Crystal & Symmetry & Theory & Result \\
\hline
Cd2InSbTe2 & Imm2 & HSE06 with spin-orbit coupling & ΔE$_{g}$ (smallest vertical gap minus band gap, HSE06 with SOC) 0.00 eV; HSE06 band gap reduction due to spin-orbit coupling 0.27 eV \\
Cs$_{3}$AgAu$_{2}$As$_{2}$ & C2/m, no. 12 & HSE06 with spin-orbit coupling & ΔE$_{g}$ (smallest vertical gap minus band gap, HSE06 with SOC) 0.17 eV; HSE06 band gap reduction due to spin-orbit coupling 0.10 eV \\
K$_{4}$Na$_{2}$Hg$_{3}$PbSn$_{2}$ & Cmcm, no. 63 & HSE06 with spin-orbit coupling & ΔE$_{g}$ (smallest vertical gap minus band gap, HSE06 with SOC) 0.15 eV; HSE06 band gap reduction due to spin-orbit coupling -0.46 eV; band gap calculated using HSE06 without spin–orbit coupling 0.00 eV \\
Sr$_{3}$PbTe$_{4}$ & Pm$\bar{3}$m, no. 221 & HSE06 with spin-orbit coupling & ΔE$_{g}$ (smallest vertical gap minus band gap, HSE06 with SOC) 0.02 eV; HSE06 band gap reduction due to spin-orbit coupling 1.19 eV \\